Compound  Theory  Result
TiC/HfO2 (2.9 nm)/SiO2 (0.4 nm) stack with 3 N in the O plane, 4 Ga in the contact plane and 2 B in the second plane  Ours   (PBE)  threshold voltage 0.498 V; log10 of the gate leakage -8.36 A/cm²; channel charge 3.03 10¹²/cm²; effective work function 4.70 eV; work of separation 4.28 J/m²
HfN/HfO2/SiO2 stack (t_HfO2 = 1.8 nm, t_SiO2 = 0.5 nm) with 1 cap-plane Sr and 3 oxygen-plane N atoms  Ours   (r2SCAN)  threshold voltage 0.540 V; log10 of the gate leakage -3.93 A/cm²; effective work function 4.73 eV
NbN gate on 1.4 nm HfO2 with a 0.8 nm SiO2 interfacial layer (1 C + 2 N in the O plane, 2 Hf + 2 Y in the contact plane, 4 C in the 2nd plane)  Ours   (r2SCAN)  threshold voltage -0.283 V; effective work function 3.92 eV
MoC-gated HfO2/SiO2 bilayer (1.8 nm/0.7 nm) containing 1 cap-plane Zr along with 3 O-plane and 4 contact-plane vacancies  Ours   (PBE)  threshold voltage 0.243 V; log10 of the gate leakage -3.64 A/cm²; channel charge 6.95 10¹²/cm²; effective work function 4.45 eV; work of separation 7.19 J/m²
MOS stack (gate TiN, dielectric 1.8 nm HfO2, IL 0.4 nm SiO2) with 1 Pt and 3 Ru at the contact plane and 3 N at the O plane  VASP (PBE)  threshold voltage 0.381 V; log10 of the gate leakage -2.44 A/cm²; channel charge 6.39 10¹²/cm²; effective work function 4.57 eV
WC/HfO2/SiO2 stack (t_HfO2 = 2.6 nm, t_SiO2 = 0.5 nm) with 1 cap-plane Y and 1 oxygen-plane C atoms  VASP (PBE)  threshold voltage 0.0582 V; log10 of the gate leakage -5.16 A/cm²; channel charge 10.4 10¹²/cm²; effective work function 4.26 eV
1.2 nm HfO2 film on 0.4 nm SiO2 with a top electrode of TaC and 3 C in the oxygen atomic layer  Ours   (LDA)  threshold voltage 0.385 V; channel charge 7.33 10¹²/cm²; effective work function 4.57 eV; work of separation 9.44 J/m²
ZrN on 1.8 nm HfO2 and 0.5 nm SiO2, cap plane with 1 Y, oxygen plane with 3 vacant, contact plane with 4 vacant  drift-diffusion with the PBEsol/HSE06 barrier  threshold voltage 0.253 V; channel charge 8.24 10¹²/cm²
1.8 nm HfO2 film on 0.7 nm SiO2 with a top electrode of TaN and 3 N in the oxygen atomic layer  VASP (PBE)  threshold voltage 0.116 V; log10 of the gate leakage -3.09 A/cm²; effective work function 4.32 eV